First-principles data

formula	case	theory	remark	result
the aqueous cleavage of the Si-Si bond of Si(SiH3)3-SiH3 (a cluster model of silicon) by OH⁻ with N(CH3)4⁺	3 further explicit waters, etchant at 1 mol/L, its parts already together, associative path	r2SCAN-D4/SMD//B3LYP-D4	this method missed its lab check	Gibbs free energy of the reactant complex relative to the separated reactants at 25 °C 32.9 kJ mol⁻¹; ΔG_TS1 relative to the sum of the isolated reactants (Si–O bond making, T = 25 °C) 52.5 kJ mol⁻¹; relative Gibbs energy of intermediate 1 (adduct, 25 °C, separated reactants = 0) 46.2 kJ mol⁻¹; Gibbs free energy of TS2 (Si–Si bond cleavage) relative to the separated reactants at 25 °C 65.3 kJ mol⁻¹; Gibbs free energy of the second intermediate (bond cleaved, new group on the central atom) relative to the separated reactants at 25 °C 52.8 kJ mol⁻¹; G_rel of the 3rd TS (H transfer, T = 25 °C, zero at separated reactants) 47.4 kJ mol⁻¹
Si–N bond cleavage by aqueous H₂PO₄⁻ in the silicon nitride cluster model Si(NH₂)(OH)₂-N(SiH₃)₂	3 extra explicit H2O, [etchant] = 1 M, associative pathway	r2SCAN-D4/SMD//B3LYP-D4	this method missed its lab check	Gibbs free energy of the reactant complex relative to the separated reactants at 25 °C -5.7 kJ mol⁻¹; ΔG_TS1 relative to the sum of the isolated reactants (Si–O bond making, T = 25 °C) 16.4 kJ mol⁻¹; relative Gibbs energy of intermediate 1 (adduct, 25 °C, separated reactants = 0) -21.6 kJ mol⁻¹; ΔG‡(TS2, H transfer) measured from the separated reactants at 25 °C 3.9 kJ mol⁻¹; Gibbs energy ΔG of the 2nd intermediate (addition complex) relative to the infinitely separated reactants at 25 °C 8.2 kJ mol⁻¹; Gibbs free energy change from the isolated reactants to transition state 3 (silicon–nitrogen bond scission) at 25 °C 12.6 kJ mol⁻¹
Si-O bond breaking by HF(aq) in SiO₂ modeled as a Si(OH)₂F-OSiH₃ cluster	4 extra explicit H2O, [etchant] = 1 M, associative pathway	PBE0-D3(BJ)/SMD//B3LYP-D4	this method missed its lab check	Gibbs free energy of the reactant complex relative to the separated reactants at 25 °C 18.9 kJ mol⁻¹; ΔG_TS1 relative to the sum of the isolated reactants (Si–F bond making, T = 25 °C) 41.3 kJ mol⁻¹; relative Gibbs energy of intermediate 1 (adduct, 25 °C, separated reactants = 0) 17.2 kJ mol⁻¹; ΔG‡(TS2, H transfer) measured from the separated reactants at 25 °C 40.9 kJ mol⁻¹; Gibbs energy ΔG of the 2nd intermediate (addition complex) relative to the infinitely separated reactants at 25 °C 40.6 kJ mol⁻¹; free energy of the product complex with respect to the isolated reactants at 25 °C 12.6 kJ mol⁻¹
Si-O bond breaking by OH⁻(aq) in SiO₂ modeled as a SiF₃-OSiH₃ cluster	4 extra explicit H2O, [etchant] = 1 M, associative pathway	ωB97M-V/C-PCM//B3LYP-D4	this method missed its lab check	Gibbs free energy of the reactant complex relative to the separated reactants at 25 °C 36.3 kJ mol⁻¹; relative Gibbs energy of intermediate 1 (adduct, 25 °C, separated reactants = 0) -81.0 kJ mol⁻¹; Gibbs free energy change ΔG on going from the separated reactants to the second TS (Si–O bond formation) at 25 °C -51.1 kJ mol⁻¹; Gibbs energy ΔG of the 2nd intermediate (addition complex) relative to the infinitely separated reactants at 25 °C -53.8 kJ mol⁻¹; free energy of adduct intermediate IM3 with respect to the isolated reactants at 25 °C -14.6 kJ mol⁻¹; ΔG_IM4 relative to the sum of the isolated reactants (adduct, T = 25 °C) -36.0 kJ mol⁻¹
Si–O bond scission in Si(CH₃)F₂-OSiH₃, a molecular model of low-k organosilicate glass, via acidic hydrolysis with H₃O⁺ in water	3 extra explicit H2O, [etchant] = 1 M, associative pathway	ωB97M-V/C-PCM//B3LYP-D4	this method missed its lab check; probably too high, as the hydronium must stay beside the bond	Gibbs free energy of the reactant complex relative to the separated reactants at 25 °C 45.7 kJ mol⁻¹; relative Gibbs energy of intermediate 1 (adduct, 25 °C, separated reactants = 0) 99.6 kJ mol⁻¹; ΔG‡(TS2, H transfer) measured from the separated reactants at 25 °C 108.6 kJ mol⁻¹; Gibbs energy ΔG of the 2nd intermediate (addition complex) relative to the infinitely separated reactants at 25 °C 93.8 kJ mol⁻¹; free energy of the product complex with respect to the isolated reactants at 25 °C 65.0 kJ mol⁻¹
Ge-O bond breaking by HF₂⁻(aq) in GeO₂ modeled as a Ge(OH)₃-OGe(OH)₃ cluster	1 further explicit water, etchant at 1 mol/L, associative path	ωB97M-V/C-PCM//B3LYP-D4	this method missed its lab check; with so few waters the separated reactants lie too high, so the etchant seems too reactive	Gibbs free energy of the reactant complex relative to the separated reactants at 25 °C -6.5 kJ mol⁻¹; ΔG_TS1 relative to the sum of the isolated reactants (Ge–F bond making, T = 25 °C) 4.7 kJ mol⁻¹; relative Gibbs energy of intermediate 1 (adduct, 25 °C, separated reactants = 0) -10.4 kJ mol⁻¹; Gibbs energy ΔG of the 2nd intermediate (addition complex) relative to the infinitely separated reactants at 25 °C 3.4 kJ mol⁻¹; Gibbs free energy change from the isolated reactants to transition state 3 (germanium–oxygen bond scission) at 25 °C 10.8 kJ mol⁻¹; free energy of the product complex with respect to the isolated reactants at 25 °C -28.8 kJ mol⁻¹
aqueous cleavage of the Si-As bond of SiH2(OH)-AsH2 (a cluster model of arsenic-doped silicon) by F⁻ with NH4⁺	microsolvated by 3 additional H2O, c(preassociated etchant) = 1 mol/L, associative path	ωB97M-V/C-PCM//B3LYP-D4	this method missed its lab check	Gibbs free energy of the reactant complex relative to the separated reactants at 25 °C 22.2 kJ mol⁻¹; ΔG_TS1 relative to the sum of the isolated reactants (Si–F bond making, T = 25 °C) 38.4 kJ mol⁻¹; relative Gibbs energy of intermediate 1 (adduct, 25 °C, separated reactants = 0) 24.4 kJ mol⁻¹; G(TS2) − G(separated reactants) for the Si–As bond-breaking step at 25 °C 25.9 kJ mol⁻¹; Gibbs free energy of the second intermediate (bond cleaved, new group on the central atom) relative to the separated reactants at 25 °C 11.7 kJ mol⁻¹; G_rel of the 3rd TS (H transfer, T = 25 °C, zero at separated reactants) 13.0 kJ mol⁻¹
aqueous cleavage of the Si-O bond of Si(OH)3-OB(OH)3⁻ (a cluster model of borosilicate glass) by H3PO4 with H3O⁺	microsolvated by 3 additional H2O, c(preassociated etchant) = 1 mol/L, associative path	PBE0-D3(BJ)/SMD//B3LYP-D4	this method missed its lab check	Gibbs free energy of the reactant complex relative to the separated reactants at 25 °C -46.6 kJ mol⁻¹; ΔG_TS1 relative to the sum of the isolated reactants (Si–O bond making, T = 25 °C) 15.1 kJ mol⁻¹; relative Gibbs energy of intermediate 1 (adduct, 25 °C, separated reactants = 0) 5.5 kJ mol⁻¹; ΔG‡(TS2, H transfer) measured from the separated reactants at 25 °C 11.1 kJ mol⁻¹; Gibbs energy ΔG of the 2nd intermediate (addition complex) relative to the infinitely separated reactants at 25 °C 9.5 kJ mol⁻¹; Gibbs free energy change from the isolated reactants to transition state 3 (silicon–oxygen bond scission) at 25 °C 11.9 kJ mol⁻¹